| Compound | Space group | Method | Remark | Mixing energy relative to K2NiCl5 and Cs2NiCl5 in the I4mm structure [meV/atom] |
|---|---|---|---|---|
| CsKNiCl5 | Imm2 | DFT (r2SCAN) | doubtful: the cell and its end members may not have kept one structure | 11.61 |